DFT results

- bixbyite In2O3 in Ia-3, Hf on In's site next to Mg on In's site, charge +1, spin 1/2, on the In site with 6 O at a mean 2.18 Å and the In site with 6 O at a mean 2.19 Å, about C1 symmetry, nucleus: In with 6 O at 2.12 to 2.29 Å, 2.29 Å from the atom with the most spin: PBEsol on HSE06 geometries (remark: the isotropic part lacks core polarization) A_iso(¹¹⁵In) -53.1 MHz, ¹¹⁵In anisotropic HF coupling A_aniso (A∥ = A_iso + 2A_aniso) -1.93 MHz
- InP (indium phosphide), Mg–vacancy complex (Mg_In–v_P), charge +1, spin 1/2, about C3v symmetry, nucleus: In with 3 P at 2.52 Å, with the most spin, mean of 3 alike: HSE (remark: this charge is never the stable one; the isotropic part lacks core polarization) A_iso(¹¹⁵In) 210 MHz, ¹¹⁵In anisotropic HF coupling A_aniso (A∥ = A_iso + 2A_aniso) 49.5 MHz